Relaxed structures from a DFT study of an adatom of Se on free-standing monolayer 1T-ZrSe2

They can include metastable forms and reference structures, such as a clean host or a free molecule. Learned potentials proposed many of the starting structures, and made any amorphous part.

A slab (Se73Zr36, charge -2), relaxed in HSE06:
109
Lattice="22.7534 0 0 -11.3767 19.705 0 0 0 19" pbc="T T F"
Se 7.577 4.338 7.331
Se 11.391 4.339 7.332
Se 5.649 7.674 7.334
Se 9.484 7.663 7.265
Se 13.317 7.674 7.333
Se 7.557 10.978 7.333
Se 11.41 10.977 7.332
Se 9.484 1.026 7.43
Se 3.79 4.378 7.428
Se 15.179 4.375 7.431
Se 3.736 10.981 7.431
Se 15.231 10.981 7.43
Se 9.483 14.237 7.43
Se 5.619 1.023 7.513
Se 13.351 1.022 7.517
Se 1.8 7.635 7.517
Se 17.169 7.634 7.518
Se -3.752 10.948 7.532
Se -0.035 10.949 7.532
Se -1.893 14.231 7.533
Se -5.666 14.263 7.531
Se 1.879 14.263 7.532
Se 5.666 14.331 7.516
Se 13.301 14.332 7.516
Se -3.807 17.483 7.531
Se 0.021 17.483 7.531
Se -7.621 17.536 7.646
Se 3.835 17.54 7.65
Se -1.894 7.616 7.65
Se 1.706 0.974 7.857
Se 17.264 0.972 7.868
Se -0.203 4.272 7.864
Se 19.168 4.272 7.868
Se 7.579 17.746 7.863
Se 11.389 17.747 7.865
Se 20.859 1.095 8.221
Zr 7.584 6.567 8.831
Zr 11.382 6.567 8.833
Zr 9.483 9.856 8.832
Zr 9.483 3.282 8.896
Zr 5.688 9.853 8.898
Zr 13.278 9.854 8.897
Zr 7.577 -0.001 9.04
Zr 11.39 0 9.04
Zr 1.906 3.289 9.036
Zr 5.686 3.28 8.966
Zr 13.281 3.281 8.968
Zr 17.062 3.288 9.046
Zr 3.789 6.565 8.973
Zr 15.177 6.566 8.969
Zr -5.68 9.844 9.041
Zr 1.894 9.844 9.04
Zr -7.586 13.146 9.04
Zr 3.8 13.147 9.04
Zr 7.586 13.142 8.971
Zr 11.381 13.143 8.968
Zr 9.482 16.412 9.039
Zr -1.894 9.824 9.144
Zr -3.791 13.137 9.098
Zr 0.005 13.136 9.101
Zr -5.712 16.437 9.143
Zr -1.894 16.422 9.098
Zr 1.924 16.436 9.145
Zr 3.756 0.031 9.227
Zr 15.21 0.031 9.237
Zr 0.009 6.522 9.233
Zr 18.957 6.52 9.238
Zr 5.736 16.44 9.232
Zr 13.229 16.439 9.233
Zr 19.08 0.068 9.965
Zr 22.641 0.066 9.962
Zr 20.86 3.151 9.964
Se 9.483 5.504 10.412
Se 7.614 8.742 10.412
Se 11.353 8.743 10.413
Se 7.63 2.232 10.523
Se 11.337 2.232 10.524
Se 5.757 5.51 10.477
Se 13.211 5.51 10.478
Se 3.853 8.775 10.526
Se 15.114 8.774 10.524
Se 5.706 11.984 10.525
Se 9.484 11.967 10.478
Se 13.26 11.984 10.524
Se -5.706 12.03 10.618
Se 1.92 12.03 10.619
Se -1.893 18.634 10.618
Se 3.94 2.261 10.654
Se 15.025 2.263 10.66
Se 2.034 5.562 10.659
Se 16.931 5.564 10.661
Se -3.832 8.821 10.697
Se 0.046 8.819 10.695
Se -1.894 12.06 10.669
Se 7.578 15.165 10.658
Se 11.39 15.163 10.658
Se -7.549 15.259 10.695
Se -3.773 15.317 10.668
Se -0.013 15.318 10.669
Se 3.764 15.259 10.695
Se -5.612 18.617 10.693
Se 1.823 18.616 10.696
Se -1.892 5.661 10.959
Se -9.315 18.519 10.955
Se 5.53 18.515 10.958
Se 0.535 2.494 11.063
Se 18.435 2.496 11.071
Se 9.486 17.998 11.065
Se 20.862 1.095 11.735

A slab (Se73Zr36, charge -1, net moment 1 μB), relaxed in HSE06:
109
Lattice="22.7534 0 0 -11.3767 19.705 0 0 0 19" pbc="T T F"
Se 9.463 1.079 7.42
Se 13.29 1.079 7.421
Se 11.376 4.386 7.403
Se 9.467 7.683 7.433
Se 13.286 7.683 7.434
Se 0 17.49 7.428
Se 7.569 4.385 7.455
Se 15.184 4.385 7.457
Se 5.642 7.648 7.514
Se 17.111 7.648 7.516
Se -3.771 10.929 7.504
Se -0.001 10.906 7.52
Se 3.77 10.929 7.502
Se 7.57 10.968 7.479
Se 11.376 10.989 7.469
Se 15.183 10.967 7.481
Se -5.696 14.247 7.505
Se -1.899 14.206 7.467
Se 1.897 14.206 7.467
Se 5.694 14.248 7.505
Se -3.822 17.498 7.479
Se 3.821 17.498 7.48
Se 5.626 1.076 7.551
Se 17.127 1.076 7.553
Se 3.745 4.347 7.632
Se 19.007 4.347 7.635
Se -1.864 7.604 7.621
Se 1.862 7.604 7.619
Se 9.484 14.295 7.554
Se 13.268 14.295 7.555
Se -7.619 17.556 7.614
Se 7.618 17.557 7.615
Se 11.376 17.742 7.838
Se 1.783 1.096 7.914
Se 20.968 1.096 7.916
Se -0.001 4.283 7.897
Zr 9.487 3.28 8.969
Zr 13.265 3.28 8.97
Zr 7.592 6.577 9.016
Zr 11.376 6.574 8.97
Zr 15.16 6.577 9.018
Zr -5.695 9.863 9.045
Zr 5.694 9.863 9.043
Zr 9.478 9.866 9.01
Zr 13.274 9.866 9.01
Zr 0 13.13 9.041
Zr 3.794 13.131 9.05
Zr -1.9 16.416 9.006
Zr 1.899 16.416 9.006
Zr -3.789 19.699 9.026
Zr -0.001 19.698 8.966
Zr 3.788 19.7 9.027
Zr 5.718 3.291 9.073
Zr 17.034 3.291 9.076
Zr -1.895 9.838 9.105
Zr 1.894 9.837 9.103
Zr -3.796 13.131 9.05
Zr -7.595 13.168 9.07
Zr 7.594 13.168 9.069
Zr 11.376 13.152 9.072
Zr -5.697 16.417 9.107
Zr 5.696 16.416 9.107
Zr 3.807 6.573 9.172
Zr 18.945 6.574 9.175
Zr 9.526 16.472 9.19
Zr 13.225 16.472 9.19
Zr -7.577 19.688 9.23
Zr 7.576 19.687 9.233
Zr -0.001 6.55 9.279
Zr 1.998 3.299 9.378
Zr 20.753 3.298 9.38
Zr -0.001 0.231 9.813
Se 11.376 2.179 10.53
Se 9.506 5.468 10.544
Se 13.245 5.468 10.545
Se 7.669 2.18 10.586
Se 15.082 2.18 10.588
Se 5.768 5.486 10.649
Se 11.376 8.747 10.555
Se 7.606 8.761 10.585
Se 15.146 8.761 10.587
Se -5.681 12.037 10.614
Se 5.68 12.037 10.612
Se 9.479 12.022 10.611
Se 13.272 12.022 10.611
Se -1.895 12.063 10.623
Se 1.894 12.063 10.622
Se -3.753 15.316 10.611
Se -0.001 15.33 10.577
Se 3.751 15.316 10.611
Se -1.864 18.604 10.56
Se 1.863 18.603 10.56
Se 16.984 5.486 10.652
Se -3.823 8.801 10.67
Se 0 8.83 10.724
Se 3.822 8.801 10.668
Se -7.538 15.282 10.681
Se 7.537 15.281 10.681
Se 11.376 15.277 10.725
Se -5.582 18.582 10.682
Se 5.581 18.581 10.684
Se 4.058 2.171 10.805
Se 18.694 2.17 10.808
Se -1.959 5.579 10.838
Se 1.959 5.579 10.837
Se -9.313 18.485 10.904
Se 9.313 18.484 10.906
Se 1.178 2.003 11.596
Se 21.574 2.003 11.597

A slab (Se73Zr36), relaxed in HSE06:
109
Lattice="22.7534 0 0 -11.3767 19.705 0 0 0 19" pbc="T T F"
Se 11.377 4.395 7.443
Se 9.467 1.082 7.452
Se 13.287 1.082 7.452
Se 7.593 4.394 7.49
Se 15.161 4.394 7.49
Se 9.472 7.692 7.485
Se 13.281 7.691 7.485
Se -3.777 10.93 7.539
Se 0 10.906 7.547
Se 3.778 10.931 7.541
Se 7.578 10.971 7.53
Se 11.376 10.993 7.527
Se 15.175 10.971 7.529
Se -5.7 14.245 7.548
Se -1.899 14.202 7.5
Se 1.9 14.202 7.5
Se 5.701 14.245 7.549
Se -3.822 17.491 7.512
Se 0 17.486 7.457
Se 3.822 17.491 7.513
Se 5.633 1.071 7.582
Se 17.121 1.07 7.583
Se 5.658 7.66 7.554
Se 17.096 7.66 7.552
Se 9.486 14.291 7.611
Se 13.266 14.291 7.61
Se 3.801 4.371 7.658
Se 18.953 4.37 7.657
Se -1.864 7.6 7.652
Se 1.864 7.6 7.653
Se -7.622 17.555 7.657
Se 7.622 17.555 7.658
Se 0 4.24 7.943
Se 11.376 17.734 7.914
Se 1.755 1.081 7.971
Se 20.999 1.081 7.971
Zr 9.505 3.283 9.008
Zr 13.248 3.283 9.008
Zr 11.377 6.584 9.023
Zr -1.897 16.41 9.036
Zr 1.897 16.41 9.036
Zr -3.772 19.687 9.049
Zr 0 19.69 8.991
Zr 3.773 19.688 9.05
Zr 5.777 3.286 9.102
Zr 16.976 3.286 9.102
Zr 7.609 6.588 9.072
Zr 15.144 6.588 9.071
Zr -1.893 9.849 9.125
Zr 1.893 9.849 9.126
Zr 5.71 9.883 9.089
Zr 9.484 9.871 9.07
Zr 13.269 9.871 9.069
Zr 17.043 9.883 9.088
Zr -3.792 13.132 9.086
Zr 0 13.135 9.075
Zr 3.792 13.132 9.087
Zr 11.377 13.147 9.138
Zr -7.597 13.169 9.124
Zr 7.597 13.169 9.125
Zr -5.69 16.406 9.143
Zr 5.69 16.406 9.144
Zr 3.836 6.624 9.209
Zr 18.918 6.624 9.208
Zr 9.521 16.456 9.247
Zr 13.233 16.456 9.246
Zr 2.086 3.332 9.33
Zr 20.668 3.332 9.329
Zr 0 6.559 9.313
Zr -7.549 19.676 9.265
Zr 7.55 19.676 9.267
Zr 0 0.189 9.885
Se 7.678 2.173 10.622
Se 11.377 2.17 10.569
Se 15.076 2.173 10.622
Se 9.51 5.464 10.593
Se 13.243 5.464 10.593
Se 11.377 8.746 10.613
Se 7.605 8.765 10.639
Se 15.148 8.765 10.638
Se -3.749 15.317 10.648
Se 0 15.328 10.611
Se 3.749 15.318 10.649
Se -1.863 18.601 10.591
Se 1.862 18.601 10.592
Se 5.773 5.484 10.679
Se 16.98 5.485 10.678
Se -3.817 8.805 10.707
Se 0 8.822 10.749
Se 3.817 8.806 10.708
Se -5.673 12.037 10.661
Se 5.673 12.037 10.662
Se 9.477 12.024 10.672
Se 13.277 12.024 10.671
Se -1.892 12.056 10.656
Se 1.891 12.057 10.657
Se -7.526 15.283 10.73
Se 7.527 15.283 10.732
Se -5.579 18.585 10.717
Se 5.578 18.586 10.718
Se 4.065 2.182 10.815
Se 18.69 2.183 10.815
Se -1.97 5.56 10.84
Se 1.97 5.56 10.841
Se 11.377 15.276 10.784
Se -9.303 18.479 10.954
Se 9.304 18.48 10.955
Se 1.177 2.031 11.557
Se 21.578 2.031 11.556

A slab (Se73Zr36, charge -2), relaxed in HSE06:
109
Lattice="22.7534 0 0 -11.3767 19.705 0 0 0 19" pbc="T T F"
Se 9.469 1.081 7.447
Se 13.286 1.081 7.449
Se 11.377 4.392 7.422
Se 7.584 4.393 7.48
Se 15.169 4.393 7.482
Se 5.657 7.654 7.541
Se 9.471 7.687 7.468
Se 13.283 7.686 7.469
Se 17.097 7.653 7.541
Se -3.774 10.929 7.531
Se 0 10.907 7.533
Se 3.775 10.93 7.532
Se 7.572 10.968 7.504
Se 11.377 10.992 7.507
Se 15.181 10.967 7.503
Se -5.694 14.243 7.535
Se -1.899 14.203 7.498
Se 1.9 14.203 7.499
Se 5.694 14.244 7.538
Se -3.819 17.496 7.497
Se 0.001 17.486 7.457
Se 3.819 17.496 7.5
Se 5.627 1.075 7.577
Se 17.126 1.074 7.58
Se 3.78 4.361 7.63
Se 18.973 4.36 7.631
Se -1.859 7.6 7.645
Se 1.859 7.6 7.645
Se 9.487 14.29 7.592
Se 13.266 14.29 7.591
Se -7.623 17.556 7.642
Se 7.622 17.556 7.645
Se 11.376 17.738 7.877
Se 1.774 1.097 7.961
Se 20.978 1.096 7.962
Se 0 4.255 7.955
Zr 9.499 3.286 9.002
Zr 13.255 3.286 9.004
Zr 11.377 6.58 9.012
Zr 9.482 9.864 9.05
Zr 13.272 9.864 9.05
Zr -1.896 16.409 9.038
Zr 1.896 16.409 9.04
Zr -3.778 19.692 9.047
Zr 0 19.695 8.994
Zr 5.758 3.296 9.1
Zr 16.995 3.296 9.103
Zr 7.6 6.586 9.055
Zr 15.154 6.586 9.056
Zr -1.895 9.837 9.127
Zr 1.895 9.838 9.127
Zr -5.692 9.868 9.08
Zr 5.693 9.868 9.081
Zr -3.791 13.132 9.081
Zr 0 13.119 9.076
Zr 3.791 13.132 9.083
Zr 11.377 13.148 9.113
Zr -7.593 13.158 9.103
Zr 7.594 13.159 9.105
Zr -5.695 16.412 9.131
Zr 5.695 16.411 9.134
Zr 3.777 19.692 9.05
Zr 3.824 6.598 9.197
Zr 18.93 6.598 9.198
Zr 9.52 16.461 9.23
Zr 13.233 16.461 9.228
Zr 0 6.558 9.307
Zr -7.559 19.689 9.254
Zr 7.559 19.688 9.258
Zr 2.073 3.336 9.369
Zr 20.681 3.337 9.37
Zr 0 0.199 9.855
Se 7.674 2.179 10.626
Se 11.376 2.173 10.565
Se 15.078 2.179 10.629
Se 9.507 5.467 10.583
Se 13.246 5.467 10.584
Se 11.377 8.749 10.609
Se 7.605 8.762 10.626
Se 15.149 8.762 10.626
Se -5.679 12.039 10.648
Se -3.754 15.316 10.645
Se -0.001 15.33 10.62
Se 3.753 15.316 10.647
Se -1.865 18.605 10.59
Se 1.864 18.605 10.591
Se 5.775 5.491 10.678
Se 16.979 5.491 10.68
Se -3.819 8.804 10.716
Se 3.819 8.803 10.716
Se 5.679 12.038 10.65
Se 9.479 12.024 10.652
Se 13.276 12.025 10.651
Se -1.895 12.06 10.654
Se 1.894 12.06 10.655
Se -7.531 15.283 10.72
Se 7.531 15.283 10.723
Se -5.582 18.587 10.709
Se 5.582 18.587 10.712
Se 4.069 2.181 10.826
Se 18.687 2.182 10.829
Se 0 8.822 10.755
Se 11.378 15.274 10.766
Se -1.971 5.578 10.855
Se 1.971 5.576 10.855
Se -9.313 18.482 10.939
Se 9.314 18.481 10.942
Se 1.179 2.014 11.578
Se 21.577 2.015 11.578

A slab (Se73Zr36, charge -1, net moment 1 μB), relaxed in rev-vdW-DF2:
109
Lattice="22.6628 0 0 -11.3314 19.6266 0 0 0 19" pbc="T T F"
Se 9.431 1.08 7.437
Se 13.232 1.08 7.438
Se 11.332 4.376 7.425
Se 0 17.418 7.433
Se 7.566 4.377 7.475
Se 15.097 4.377 7.477
Se 5.633 7.623 7.536
Se 17.03 7.623 7.539
Se 9.436 7.659 7.466
Se 13.228 7.659 7.467
Se -3.765 10.883 7.519
Se -0.001 10.856 7.516
Se 3.765 10.883 7.517
Se 7.544 10.919 7.501
Se 11.332 10.949 7.502
Se 15.119 10.919 7.502
Se -1.894 14.143 7.473
Se 1.894 14.143 7.473
Se -5.678 14.186 7.521
Se 5.678 14.186 7.521
Se -3.806 17.424 7.481
Se 3.806 17.424 7.482
Se 5.609 1.069 7.561
Se 17.055 1.069 7.564
Se 3.784 4.351 7.628
Se 18.878 4.35 7.631
Se -1.856 7.565 7.635
Se 1.855 7.565 7.634
Se 9.447 14.23 7.579
Se 13.216 14.23 7.579
Se -7.59 17.488 7.627
Se 7.59 17.489 7.629
Se 1.751 1.076 7.947
Se 20.911 1.076 7.948
Se 0 4.229 7.929
Se 11.331 17.655 7.856
Zr 9.468 3.274 9.021
Zr 13.195 3.274 9.022
Zr 11.331 6.559 9.03
Zr -1.888 16.345 9.031
Zr 1.888 16.346 9.031
Zr 0 19.614 8.995
Zr 5.752 3.279 9.103
Zr 16.91 3.279 9.106
Zr 7.576 6.563 9.075
Zr 15.086 6.563 9.077
Zr -5.686 9.846 9.094
Zr -1.885 9.807 9.125
Zr 1.885 9.807 9.124
Zr 5.686 9.846 9.092
Zr 9.445 9.828 9.068
Zr 13.218 9.829 9.069
Zr -7.568 13.119 9.118
Zr -3.775 13.078 9.082
Zr 0 13.081 9.067
Zr 3.774 13.078 9.081
Zr 7.568 13.119 9.117
Zr 11.331 13.089 9.13
Zr -5.665 16.34 9.136
Zr 5.665 16.339 9.136
Zr -3.754 19.611 9.05
Zr 3.754 19.611 9.052
Zr 3.82 6.599 9.216
Zr 18.842 6.6 9.218
Zr 9.486 16.392 9.229
Zr 13.177 16.392 9.228
Zr 2.08 3.327 9.329
Zr 20.583 3.327 9.331
Zr 0 6.533 9.322
Zr -7.515 19.598 9.259
Zr 7.515 19.597 9.263
Zr 0 0.201 9.872
Se 11.331 2.154 10.602
Se 9.471 5.444 10.622
Se 13.191 5.444 10.623
Se 11.331 8.714 10.645
Se 0 15.266 10.633
Se -1.855 18.522 10.614
Se 1.855 18.522 10.614
Se 7.647 2.159 10.655
Se 15.015 2.159 10.657
Se 5.753 5.465 10.705
Se 16.91 5.465 10.707
Se 7.576 8.732 10.664
Se 15.086 8.732 10.665
Se -3.796 8.772 10.743
Se 3.796 8.772 10.741
Se -5.649 11.991 10.683
Se -1.884 12.014 10.673
Se 1.884 12.014 10.673
Se 5.649 11.991 10.681
Se 9.441 11.98 10.688
Se 13.221 11.981 10.688
Se -7.495 15.221 10.748
Se 7.495 15.22 10.748
Se -3.734 15.256 10.666
Se 3.734 15.256 10.666
Se -5.556 18.509 10.735
Se 5.555 18.508 10.737
Se 4.064 2.168 10.844
Se 18.599 2.167 10.847
Se 0.001 8.793 10.775
Se 11.332 15.222 10.792
Se -1.957 5.537 10.873
Se 1.959 5.538 10.872
Se -9.269 18.4 10.964
Se 9.271 18.399 10.966
Se 1.201 2.023 11.574
Se 21.462 2.024 11.575
